Calculations on orthorhombic Mn4Fe2Pb3Ge3 (Pmma, no. 51) (2/2 SL) with DFT (PBEsol) yield an average nearest-neighbor distance around Pb (CN = 6) of 2.663 Å.